Computed values

When Al8 La1 Sr3 in R3m is calculated with r²SCAN, the rms group velocity of electrons at the Fermi energy is 6.00 10⁵ m/s, the a-axis plasma energy ħω_p is 4.19 eV, the plasma frequency along the b axis is 4.19 eV and the c-axis plasma frequency is 3.66 eV.
We ran r²SCAN on Al5 Co6 Mn1 in Cmmm and found that its rms group velocity of electrons at the Fermi energy is 3.14 10⁵ m/s, its a-axis plasma energy ħω_p is 3.88 eV, its plasma frequency along the b axis is 2.76 eV and its c-axis plasma frequency is 1.72 eV.
We ran r²SCAN on TiNbAl2 in I4/mmm and found that its rms group velocity of electrons at the Fermi energy is 4.79 10⁵ m/s, its a-axis plasma energy ħω_p is 4.67 eV, its plasma frequency along the b axis is 4.67 eV and its c-axis plasma frequency is 4.98 eV.
When Ir3 La1 Ni2 in Cm is calculated with r²SCAN, the rms group velocity of electrons at the Fermi energy is 2.39 10⁵ m/s, the a-axis plasma energy ħω_p is 3.34 eV, the plasma frequency along the b axis is 2.69 eV and the c-axis plasma frequency is 3.25 eV.
When Al1 Co1 Ga2 in Cmcm is calculated with r²SCAN, the rms group velocity of electrons at the Fermi energy is 5.12 10⁵ m/s, the a-axis plasma energy ħω_p is 3.56 eV, the plasma frequency along the b axis is 3.70 eV and the c-axis plasma frequency is 3.49 eV.
We ran r²SCAN on δ-Ni2Si and found that its rms group velocity of electrons at the Fermi energy is 3.97 10⁵ m/s, its a-axis plasma energy ħω_p is 4.47 eV, its plasma frequency along the b axis is 4.50 eV and its c-axis plasma frequency is 4.16 eV.
When ReCo3Al4 in R-3m is calculated with r²SCAN, the rms group velocity of electrons at the Fermi energy is 4.58 10⁵ m/s, the a-axis plasma energy ħω_p is 4.56 eV, the plasma frequency along the b axis is 4.56 eV and the c-axis plasma frequency is 3.84 eV.
When CsCl-type LuIr is calculated with r²SCAN, the rms group velocity of electrons at the Fermi energy is 5.67 10⁵ m/s, the a-axis plasma energy ħω_p is 3.96 eV, the plasma frequency along the b axis is 3.96 eV and the c-axis plasma frequency is 3.96 eV.
When Co2 Ni4 Ta3 in I4/mmm is calculated with r²SCAN, the rms group velocity of electrons at the Fermi energy is 2.86 10⁵ m/s, the a-axis plasma energy ħω_p is 3.35 eV, the plasma frequency along the b axis is 3.35 eV and the c-axis plasma frequency is 1.97 eV.
When Co2 Pa1 Si2 in I4/mmm is calculated with r²SCAN, the rms group velocity of electrons at the Fermi energy is 3.43 10⁵ m/s, the a-axis plasma energy ħω_p is 2.89 eV, the plasma frequency along the b axis is 2.89 eV and the c-axis plasma frequency is 3.76 eV.
We ran r²SCAN on BaAl4 in Imma and found that its rms group velocity of electrons at the Fermi energy is 6.54 10⁵ m/s, its a-axis plasma energy ħω_p is 5.19 eV, its plasma frequency along the b axis is 3.09 eV and its c-axis plasma frequency is 3.68 eV.
We ran r²SCAN on Mn1 Ni1 in Imma and found that its rms group velocity of electrons at the Fermi energy is 2.95 10⁵ m/s, its a-axis plasma energy ħω_p is 3.17 eV, its plasma frequency along the b axis is 3.00 eV and its c-axis plasma frequency is 1.27 eV.